| formula | space group | case | theory | result |
|---|---|---|---|---|
| CsKSe | Pnma | - | HSE06 | computed E_gap 3.06 eV |
| MnTiO4 | Pmn21 | (010) surface | r2SCAN+U | E_surf 0.99 J/m^2 |